Calculated properties

Q: What does HSE06 hybrid DFT give for substitutional antimony on the phosphorus site (SbP) in FeZnPO<sub>5</sub> (P-1, no. 2) (1 in 4) (remark: doubtful)?
A: The computed largest gap near E<sub>F</sub> is 3.435 eV.

Task: estimate the EAM (force field) result for Au6CuAl2 (Fmmm) (remark: doubtful: it relaxed to a cell whose proportions differ from the given one's by over 8%; without LO-TO splitting).
Answer: ω<sub>max</sub>(Γ) 236 cm⁻¹